Calculated properties

Q: What does vdW-DF-C09 give for the neutral In vacancy (4-fold site) in hexagonal ZnIn2S4 [P63mc] (calculated in a cell of 42 atoms) (remark: doubtful: the moment doesn't fit the electron count, so bands are partly filled on this k-mesh)?
A: The calculated widest gap in the density of states around EF is 0.409 eV and the calculated energy gap between occupied and unoccupied states is 0.000 eV.
Measurements on undoped ZnIn2S4 (hexagonal, P63mc) find an optical gap of 2.44 eV (powder, hydrothermal flower-like particles about 1 um across, approximate value, UV-vis diffuse reflectance).

Q: What does r2SCAN give for the orthorhombic TiAu2Zn2 (001) surface [Cmcm] (t_film = 8.6 Å)?
A: The D(E) averaged from about 0.2 eV below to about 0.2 eV above EF is 0.602 states/eV per atom.

Task: estimate the HSE06 result for monoclinic Rb2Li2Zn2Te3S [C2].
Answer: calculated density 4.258 g/cm³, mean nearest-neighbour (NN) spacing 2.770 Å, lattice parameter a 6.147 Å, cell length b 15.06 Å, c-axis lattice parameter 6.154 Å and lattice parameter β (conventional cell) 91.02 °

Q: What does r2SCAN give for the monoclinic La3Cu2Zn7 (100) surface [C2/m] (t_film = 4.4 Å)?
A: The specific surface energy is 1.03 J/m².

Task: estimate the PBEsol result for Mn-site Re in orthorhombic MnFePtNi5 [Pmmm] (on 1 of 4 sublattice sites).
Answer: substitutional energy 0.79 eV

Q: What does r2SCAN give for neutral C in an interstitial position in trigonal ZrV3Mo2N6 [P3m1] (48-atom cell, μi = μi(pure element))?
A: The formation enthalpy is 4.68 eV.

Q: What does WC give for the monoclinic Ga2Al2NP3 (010) surface [Cm] (t_film = 5.5 Å)?
A: The ionization energy is 5.32 eV.

Q: What does PBEsol give for La-site Sr in cubic La3CSb [Pm-3m] (on 1 of 24 sublattice sites)?
A: The D(E) averaged from about 0.4 eV below to about 0.4 eV above EF is 0.698 states/eV per atom.

Task: estimate the PBEsol result for Ba2SrTaO6 [C2/m].
Answer: D(E) averaged from about 0.2 eV below to about 0.2 eV above EF 1.061 states/eV per atom, GH 35.45 GPa, Young's modulus (Voigt–Reuss–Hill average) 95.26 GPa, isotropic Poisson ratio (VRH) 0.344, polycrystalline longitudinal elastic wave velocity vl 4.738 km s⁻¹ and S-wave velocity of the polycrystalline material 2.313 km s⁻¹

Q: What does LDA give for trigonal Zr6IrSb2 [P31m]?
A: The D(E) averaged from about 0.4 eV below to about 0.4 eV above EF is 0.844 states/eV per atom.

Task: estimate the MS-B86bl result for Ag-site Pb (site 2 of 4) in orthorhombic AgAl [Fmm2] (on 1 of 12 sublattice sites).
Answer: D(E) averaged from about 0.4 eV below to about 0.4 eV above EF 0.365 states/eV per atom

Q: What does r2SCAN give for P substituting for S (next to 1 Ba and 5 Sr) in BaSr3S4 [Cmmm] (1 in 16)?
A: The total spin magnetic moment of the cell is 1 μ_B.

Task: estimate the r2SCAN+D3(BJ) result for the orthorhombic Ag2ZnF5 (001) surface [Cmcm] (t_film = 10.6 Å).
Answer: calculated energy band gap 0.00 eV

Q: What does r2SCAN+rVV10+SOC give for Nb-site Hf (next to 3 C and 3 N) in trigonal Nb2MoCN2 [P3m1] (on 1 of 8 sublattice sites)?
A: The substitutional energy is 0.00 eV.

Q: What does r2SCAN give for In-site Ga in tetragonal Ag3In [I4/mmm] (12.5% Ga doping) (remark: doubtful: the k-mesh, or the interpolation on it, may be too coarse)?
A: The D(E) averaged from about 0.4 eV below to about 0.4 eV above EF is 0.280 states/eV per atom.

Q: What does r2SCAN give for the trigonal Cd3STe2 (11-20) surface [P3m1] (t_film = 8.9 Å)?
A: The specific surface energy is 0.24 J/m².

Task: estimate the r2SCAN result for the neutral La vacancy in rhombohedral MgLaPd2 [R-3m] (64-atom cell, μi = μi(pure element)) (remark: doubtful).
Answer: formation enthalpy 3.88 eV

Q: What does vdW-DF2 give for the monoclinic Ti8N3O2 (110) surface [C2/m] (t_film = 15.1 Å)?
A: The electron work function is 3.98 eV.

Q: What does PBEsol give for Fe2PtPdSiGe [P4mm]?
A: The average volume per atom is 13.2 A^3/atom.

Q: What does SCAN+rVV10 give for the neutral Ga vacancy (6-fold site) in rhombohedral Ni6ZnGa8 [R-3] (30-atom cell, μi = μi(pure element)) (remark: doubtful: it includes the strain energy of another functional's geometry)?
A: The formation enthalpy is 2.53 eV.

Q: What does r2SCAN give for the tetragonal Ba2InO4 (001) surface [I4/mmm] (t_film = 13.2 Å)?
A: The electron work function is 4.21 eV.

Task: estimate the HSE06 result for Ga-site Si in orthorhombic ordered LaGa0.5Al2.5 [Amm2] (on 1 of 4 sublattice sites).
Answer: D(E) averaged from about 0.4 eV below to about 0.4 eV above EF 0.254 states/eV per atom

Task: estimate the r2SCAN result for hexagonal Mg4IrPtAl2 [P-6m2].
Answer: D(E) averaged from about 0.4 eV below to about 0.4 eV above EF 0.440 states/eV per atom

Q: What does rVV10 give for monoclinic Pt3SeS5 [Cm]?
A: The GH is 34.77 GPa, the Young's modulus (Voigt–Reuss–Hill average) is 85.55 GPa and the isotropic Poisson ratio (VRH) is 0.230.